Simulation summary

| Formula | Case | Theory | Remark | Ga 1s BE shift (initial state only) vs. mean Ga BE of the defect-free film [eV] | Initial-state Ga 1s core-level shift (CLS) from the same atom's binding energy in the pristine structure [eV] |
|---|---|---|---|---|---|
| amorphous Ga-Zn oxide (Ga:Zn = 5:1) | Ga atom (bonded to 4 O; 3.31 Å from the defect) at an O vacancy with one H 2.9 Å away (charge -1; as H on metal; the missing O was bonded to 3 Ga; the metals nearest to the vacant site are Ga at 1.6 Å, Ga at 1.6 Å, Ga at 2.1 Å, Ga at 3.4 Å and Ga at 3.4 Å) | r2SCAN | not checked against measurements; a learned potential made the glass; metals trap two of the electrons; without the cell's charged background, about 0.2 eV higher per unit of positive charge; with the core hole its sign may differ | -0.21 | 0.06 |